Computed values

| formula | space group | theory | result |
|---|---|---|---|
| CsPo₂O₆ | Fd-3m | r2SCAN | interband ε2 (3 eV) 2.9; interband ε2 (5 eV) 2.5 |
| CaBe₁₃ | Fm-3c | r2SCAN | interband ε2 (3 eV) 12; interband ε2 (5 eV) 11 |
| TiMoP₂ | P-3m1 | r2SCAN | interband ε2 (3 eV) 14; interband ε2 (5 eV) 11 |
| LaYAu₂Si₂ | P-3m1 | r2SCAN | interband ε2 (0.5 eV) 37; interband ε2 (0.75 eV) 28; interband ε2 (1 eV) 26; interband ε2 (1.25 eV) 30; interband ε2 (1.5 eV) 24; interband ε2 (2 eV) 14 |
| La₂Ir₄InGe₃ | P-4m2 | r2SCAN | interband ε2 (3 eV) 15; interband ε2 (5 eV) 9.3 |
| LiTmSn | P6₃mc | r2SCAN | interband ε2 (3 eV) 10; interband ε2 (5 eV) 8.8 |
| AgAu₅Zn₆ | Cmmm | r2SCAN | interband ε2 (0.5 eV) 52; interband ε2 (0.75 eV) 22; interband ε2 (1 eV) 9.4; interband ε2 (1.25 eV) 5.6; interband ε2 (1.5 eV) 4.1; interband ε2 (2 eV) 9.8 |
| Mg₂Ni₃Ge | P6₃/mmc | r2SCAN | interband ε2 (0.5 eV) 123; interband ε2 (0.75 eV) 72; interband ε2 (1 eV) 50; interband ε2 (1.25 eV) 32; interband ε2 (1.5 eV) 21; interband ε2 (2 eV) 13 |
| CaRh6SiAs3 | P-6m2 | r2SCAN | interband ε2 (3 eV) 15; interband ε2 (5 eV) 8.6 |
| TaNi4Cu | F-43m | r2SCAN | interband ε2 (3 eV) 20; interband ε2 (5 eV) 9.5 |
| La₂PdGa₁₂ | P4/nbm | r2SCAN | interband ε2 (3 eV) 23; interband ε2 (5 eV) 6.4 |
| Sc₅Pd₂Al₄ | Pbam | r2SCAN | interband ε2 (3 eV) 12; interband ε2 (5 eV) 8.5 |
| BaCd₂SbP | P3m1 | r2SCAN+rVV10 | interband ε2 (3 eV) 14; interband ε2 (5 eV) 11 |
| PdPt₂Ge₄ | C2/m | r2SCAN | interband ε2 (0.5 eV) 43; interband ε2 (0.75 eV) 45; interband ε2 (1 eV) 42; interband ε2 (1.25 eV) 30; interband ε2 (1.5 eV) 28; interband ε2 (2 eV) 23 |
| CoZn₂Si | P6₃/mmc | r2SCAN | interband ε2 (0.5 eV) 19; interband ε2 (0.75 eV) 16; interband ε2 (1 eV) 11; interband ε2 (1.25 eV) 15; interband ε2 (1.5 eV) 15; interband ε2 (2 eV) 13 |
| Sc₂Ir₁₂P₇ | P-6 | r2SCAN | interband ε2 (3 eV) 18; interband ε2 (5 eV) 12 |
| K₄P₃ | Cmcm | r2SCAN+rVV10 | interband ε2 (3 eV) 4.9; interband ε2 (5 eV) 4.7 |
| Ba₃Sr₂In₄ | P-3m1 | r2SCAN | interband ε2 (0.5 eV) 58; interband ε2 (0.75 eV) 35; interband ε2 (1 eV) 25; interband ε2 (1.25 eV) 25; interband ε2 (1.5 eV) 20; interband ε2 (2 eV) 15 |
| La2IrSi | Amm2 | r2SCAN | interband ε2 (0.5 eV) 54; interband ε2 (0.75 eV) 44; interband ε2 (1 eV) 37; interband ε2 (1.25 eV) 31; interband ε2 (1.5 eV) 21; interband ε2 (2 eV) 17 |
| La₂Cu₂GeSi | P-6m2 | r2SCAN | interband ε2 (0.5 eV) 7.2; interband ε2 (0.75 eV) 21; interband ε2 (1 eV) 30; interband ε2 (1.25 eV) 32; interband ε2 (1.5 eV) 20; interband ε2 (2 eV) 14 |
| Nb₂WCr | P4/mmm | r2SCAN | interband ε2 (0.5 eV) 66; interband ε2 (0.75 eV) 53; interband ε2 (1 eV) 38; interband ε2 (1.25 eV) 29; interband ε2 (1.5 eV) 26; interband ε2 (2 eV) 26 |
| Pd₇GeSb₂ | I4/mmm | r2SCAN | interband ε2 (3 eV) 10; interband ε2 (5 eV) 6.3 |
| CaLaNi₂ | Amm2 | r2SCAN | interband ε2 (0.5 eV) 53; interband ε2 (0.75 eV) 38; interband ε2 (1 eV) 29; interband ε2 (1.25 eV) 25; interband ε2 (1.5 eV) 21; interband ε2 (2 eV) 18 |
| La₃Ru₈B₆ | Fmmm | r2SCAN | interband ε2 (3 eV) 16; interband ε2 (5 eV) 8.7 |